Simulation summary

Task: estimate the PBEsol result for Cr substituting for Fe (next to 3 Fe and 5 Si) in Fe2Si (space group P-3m1) (1 in 24) (remark: doubtful).
Answer: unit cell dimension a 3.888 Å, cell parameter along the c axis 4.781 Å, avg. dopant–NN distance (8 neighbors) 2.399 Å and ΔV<sub>atom</sub>/V<sub>atom</sub> 0.371 %

Task: estimate the SG4 result for the (10-11) face of V<sub>7</sub>W<sub>6</sub> (space group R-3m) (d<sub>slab</sub> = 12.6 Å).
Answer: WF 4.21 eV